First-principles data

At the r2SCAN level, Ni5RuZn6 (Cmmm) shows an electronic density of states at the Fermi level N(EF) of 0.32 per eV per atom.